Compound  Space group  System  Method  Remark  Result
orthorhombic magnesium silicon nitride  Pna2$_{1}$, no. 33  +1.6% uniaxial strain along [001], other dimensions held  DFT-PBEsol  -  directionally averaged hole effective mass (harmonic mean) 1.436 mₑ; E(ε) − E(0) 2.610 meV/atom; σ$_{uniaxial}$ (tensile > 0) 5.086 GPa
NiCo$_{2}$W  I$\bar{4}$m2, no. 119  -  r²SCAN-L  -  density of electronic states g(E) within roughly 0.2 eV on either side of the Fermi level 0.942 states/eV per atom; mean Fermi speed 2.102 10⁵ m/s; spin polarization around the Fermi energy -37.72 %; largest atomic spin magnetic moment 1.014 μ_B
TaNb2SiC4  P3m1  P3m1 order with 10% unlike pairs  DFT-PBEsol  -  ΔE$_{f}$ 0.09 eV atom⁻¹
Ta$_{2}$NaKO$_{6}$  Amm2, no. 38  at 2.5 GPa  DFT (LDA)  -  theoretical energy band gap 2.13 eV
C2H4Sb4  P21/c  +2% biaxial strain in the (010) plane, other dimensions held  r²SCAN+D3(BJ)  -  mean distance to the closest neighbouring atom 1.910 angstrom; shortest bond length from C to its first coordination sphere 2.143 angstrom; longest C–neighbour distance in the first coordination sphere 2.311 angstrom
VNbZnO$_{6}$  Cm, no. 8  -2% uniaxial strain along [100]  DFT-HSE06  -  longest O–neighbour distance in the first coordination sphere 2.048 angstrom; ⟨ε$_{⊥}$⟩ 0.652 %
Cd3ZnSe4  R3m  -  DFT-HSE06  -  theoretical energy band gap 1.55 eV
Ga$_{3}$Ca$_{3}$Si$_{2}$SbO$_{14}$  P321, no. 150  -1.5% biaxial strain in the (0001) plane  DFT-HSE06  doubtful  directionally averaged hole effective mass (harmonic mean) 7.519 mₑ
AlCuNi$_{2}$  P4/mmm, no. 123  -  DFT-PBEsol  -  bulk modulus K 187 GPa
C$_{14}$H$_{24}$N$_{2}$NiO$_{15}$P$_{4}$  C2/c, no. 15  -1% biaxial strain in the (001) plane  rVV10  -  magnetization M 0.03 μB/atom
Ga$_{3}$BP$_{4}$  Amm2, no. 38  -  DFT-HSE06  -  lattice parameter along the a axis 3.687 angstrom; b-axis length 7.401 angstrom; cell length c 10.54 angstrom; D$_{calc}$ 3.969 g/cm^3; mean distance to the closest neighbouring atom 2.175 angstrom
Rh$_{5}$Cr  P4/mmm, no. 123  -  r²SCAN+rVV10  doubtful: it includes the strain energy of another functional's geometry  ΔE$_{f}$ 0.01 eV atom⁻¹
ZrAu$_{3}$NaTe$_{4}$  P$\bar{4}$2m, no. 111  -2.4% biaxial strain in the (100) plane  DFT (LDA)  -  electron effective mass 0.29 mₑ
In$_{3}$AuZr$_{2}$  R$\bar{3}$m, no. 166  -  MS2  -  ΔE$_{f}$ -0.34 eV atom⁻¹
SrMg2P2  I4/mmm  -  DFT-r2SCAN  -  ΔE$_{f}$ -1.01 eV atom⁻¹
Ni$_{7}$Nb  Fm$\bar{3}$m, no. 225  -  MACE-MPA-0 (machine-learned potential)  -  v$_{L}$ (polycrystal) 6.136 km/s; shear sound speed (polycrystalline) 3.162 km/s; Debye characteristic temperature from elastic data 463.4 K